Calculated properties

Q: What does r²SCAN give for F_i in a-InGaZnO$_{4}$ (quench rate 3 K/ps) (charge -1, as a fluoride ion, with F bonded to Zn at 2.05 Å, Zn at 2.20 Å, In at 2.31 Å, In at 2.51 Å) (remark: a learned potential made the glass)?
A: The highest harmonic wavenumber of the defect's atoms, with the host held is 379 cm-1 and the Bader charge of that F is -0.82 e.